Task: estimate the r2SCAN+rVV10 result for Mg-doped m-Hf0.5Zr0.5O2 (P21/c), 6.25 cat% Mg, with 3.12% compensating O vacancies (clamped to the polar phase's (111) plane at 0% biaxial strain, in its own lowest orientation, one quasi-random Hf15Zr15Mg2O62 cell) (remark: the monoclinic phase is strongly distorted).
Answer: effective coordination number of O 3.2 and mean bond length of O 2.125 Å

Q: What does r2SCAN+rVV10 give for P42/nmc tetragonal HfO2 containing 3.12% barium and 6.25% niobium on the metal sites (stress-free, one quasi-random Hf29Nb2BaO64 cell) (remark: the tetragonal cell is distorted, and is tetragonal only on average)?
A: The effective coordination number of O is 3.3 and the mean bond length of O is 2.129 Å.

Task: estimate the r2SCAN+rVV10 result for antipolar orthorhombic (Pbca) HfO2 with Y on 3.12% of the cation sites and Ta on 3.12% of the cation sites (stress-free, one quasi-random Hf30YTaO64 cell).
Answer: effective coordination number of O 3.4 and mean bond length of O 2.131 Å

Task: estimate the r2SCAN+rVV10 result for Ge-doped polar orthorhombic Hf0.5Zr0.5O2 (Pca2₁) with Ge on 6.25% of cation sites (clamped to the polar phase's (001) plane at -3% biaxial strain, in its own lowest orientation, one quasi-random Hf15Zr15Ge2O64 cell).
Answer: effective coordination number of O 3.2 and mean bond length of O 2.104 Å

Task: estimate the r2SCAN+rVV10 result for polar orthorhombic (Pca21) Hf0.5Zr0.5O2 with Eu on 6.25% of the cation sites and compensating vacancies on 1.56% of the O sites (stress-free, one quasi-random Hf15Zr15Eu2O63 cell).
Answer: effective coordination number of O 3.4 and mean bond length of O 2.141 Å

Q: What does r2SCAN+rVV10 give for P42/nmc tetragonal HfO2 containing 6.25% lanthanum and 6.25% niobium on the metal sites (clamped to the polar phase's (001) plane at 0% biaxial strain, in its own lowest orientation, one quasi-random Hf28La2Nb2O64 cell) (remark: the tetragonal cell is distorted, and is tetragonal only on average)?
A: The effective coordination number of O is 3.1 and the mean bond length of O is 2.123 Å.

Task: estimate the r2SCAN+rVV10 result for polar orthorhombic (Pca21) Hf0.5Zr0.5O2 with Ge on 9.38% of the cation sites (stress-free, one quasi-random Zr15Hf14Ge3O64 cell).
Answer: effective coordination number of O 3.1 and mean bond length of O 2.096 Å

Task: estimate the r2SCAN+rVV10 result for the tetragonal polymorph of Hf0.5Zr0.5O2 (P42/nmc) with tin replacing 6.25% of the host cations (stress-free, one quasi-random Hf15Zr15Sn2O64 cell).
Answer: effective coordination number of O 3.2 and mean bond length of O 2.136 Å

Task: estimate the r2SCAN+rVV10 result for charge-compensated Al-doped tetragonal Hf0.5Zr0.5O2 (P42/nmc) with Al on 6.25% of cation sites and vacancies on 1.56% of O sites (clamped to the polar phase's (111) plane at +3% biaxial strain, in its own lowest orientation, one quasi-random Hf15Zr15Al2O63 cell) (remark: the tetragonal cell is distorted, and is tetragonal only on average).
Answer: effective coordination number of O 3.1 and mean bond length of O 2.106 Å

Q: What does r2SCAN+rVV10 give for Mg-Ta co-doped m-HfO2 (P21/c), 6.25 cat% Mg and 12.5 cat% Ta (stress-free, one quasi-random Hf26Ta4Mg2O64 cell)?
A: The effective coordination number of O is 3.4 and the mean bond length of O is 2.111 Å.

Task: estimate the r2SCAN+rVV10 result for In-Nb co-doped m-ZrO2 (P21/c), 3.12 cat% In and 3.12 cat% Nb (stress-free, one quasi-random Zr30InNbO64 cell).
Answer: effective coordination number of O 3.4 and mean bond length of O 2.140 Å

Task: estimate the r2SCAN+rVV10 result for the antipolar Pbca phase of Hf0.5Zr0.5O2 with 37.5% Sn substitution on the cation sublattice (stress-free, one quasi-random Sn12Hf10Zr10O64 cell).
Answer: effective coordination number of O 3.5 and mean bond length of O 2.135 Å

Task: estimate the r2SCAN+rVV10 result for tetragonal (P42/nmc) ZrO2 with Al on 6.25% of the cation sites and V on 6.25% of the cation sites (stress-free, one quasi-random Zr28Al2V2O64 cell) (remark: the tetragonal cell is distorted, and is tetragonal only on average).
Answer: effective coordination number of O 2.9 and mean bond length of O 2.068 Å

Q: What does r2SCAN+rVV10 give for charge-compensated Gd-doped tetragonal Hf0.5Zr0.5O2 (P42/nmc) with Gd on 6.25% of cation sites and vacancies on 1.56% of O sites (clamped to the polar phase's (001) plane at -3% biaxial strain, in its own lowest orientation, one quasi-random Hf15Zr15Gd2O63 cell)?
A: The effective coordination number of O is 3.4 and the mean bond length of O is 2.138 Å.

Task: estimate the r2SCAN+rVV10 result for Sc-doped m-Hf0.5Zr0.5O2 (P21/c), 6.25 cat% Sc, with 1.56% compensating O vacancies (clamped to the polar phase's (001) plane at -2% biaxial strain, in its own lowest orientation, one quasi-random Hf15Zr15Sc2O63 cell).
Answer: effective coordination number of O 3.4 and mean bond length of O 2.112 Å

Q: What does r2SCAN+rVV10 give for charge-compensated Ba-doped tetragonal Hf0.5Zr0.5O2 (P42/nmc) with Ba on 3.12% of cation sites and vacancies on 1.56% of O sites (clamped to the polar phase's (001) plane at +3% biaxial strain, in its own lowest orientation, one quasi-random Zr16Hf15BaO63 cell) (remark: the tetragonal cell is distorted, and is tetragonal only on average)?
A: The effective coordination number of O is 3.0 and the mean bond length of O is 2.130 Å.

Q: What does r2SCAN+rVV10 give for polar orthorhombic (Pca2_1) HfO2, La on 12.5% of cation sites, Ti on 6.25% of cation sites, compensating O vacancies on 3.12% of O sites (stress-free, one quasi-random Hf26La4Ti2O62 cell) (remark: the polar phase is strongly distorted)?
A: The effective coordination number of O is 3.1 and the mean bond length of O is 2.120 Å.

Q: What does r2SCAN+rVV10 give for polar orthorhombic (Pca21) Hf0.5Zr0.5O2 with Y on 12.5% of the cation sites and compensating vacancies on 3.12% of the O sites ((111) film at 0% biaxial strain, one quasi-random Hf14Zr14Y4O62 cell)?
A: The effective coordination number of O is 3.4 and the mean bond length of O is 2.146 Å.

Q: What does r2SCAN+rVV10 give for charge-compensated Ga-doped tetragonal Hf0.5Zr0.5O2 (P42/nmc) with Ga on 12.5% of cation sites and vacancies on 3.12% of O sites (clamped to the polar phase's (111) plane at +2% biaxial strain, in its own lowest orientation, one quasi-random Hf14Zr14Ga4O62 cell) (remark: the tetragonal cell is distorted, and is tetragonal only on average)?
A: The effective coordination number of O is 3.1 and the mean bond length of O is 2.104 Å.

Q: What does r2SCAN+rVV10 give for polar orthorhombic (Pca21) Hf0.5Zr0.5O2 with Sr on 3.12% of the cation sites and compensating vacancies on 1.56% of the O sites ((001) film at +2% biaxial strain, one quasi-random Zr16Hf15SrO63 cell)?
A: The effective coordination number of O is 3.3 and the mean bond length of O is 2.148 Å.

Task: estimate the r2SCAN+rVV10 result for the antipolar Pbca phase of Hf0.5Zr0.5O2 with 6.25% Ge substitution on the cation sublattice (stress-free, one quasi-random Hf15Zr15Ge2O64 cell).
Answer: effective coordination number of O 3.4 and mean bond length of O 2.120 Å

Task: estimate the r2SCAN+rVV10 result for tetragonal (P42/nmc) Hf0.5Zr0.5O2 with Ce on 6.25% of the cation sites (clamped to the polar phase's (111) plane at +2% biaxial strain, in its own lowest orientation, one quasi-random Hf15Zr15Ce2O64 cell) (remark: the tetragonal cell is distorted, and is tetragonal only on average).
Answer: effective coordination number of O 3.2 and mean bond length of O 2.143 Å

Q: What does r2SCAN+rVV10 give for the antipolar Pbca phase of Hf0.5Zr0.5O2 with 18.8% Ce substitution on the cation sublattice (stress-free, one quasi-random Hf13Zr13Ce6O64 cell)?
A: The effective coordination number of O is 3.4 and the mean bond length of O is 2.164 Å.

Task: estimate the r2SCAN+rVV10 result for antipolar ZrO2 (orthorhombic, Pbca, No. 61) with cation-site occupancies of 6.25% Gd and 6.25% Ga and a compensating O-site vacancy fraction of 3.12% (stress-free, one quasi-random Zr28Gd2Ga2O62 cell).
Answer: effective coordination number of O 3.4 and mean bond length of O 2.138 Å